Task: estimate the r²SCAN result for Ga_Ge (next to 3 Ge and 1 Sn) in ordered Sn0.25Ge0.75 (P63mc, hexagonal) (with 16.7% gallium).
Answer: lattice constant a 4.147 Å, lattice constant c 13.86 Å, mean distance from the doped site to its 4 nearest neighbours 2.545 Å and change in volume per atom -0.061 %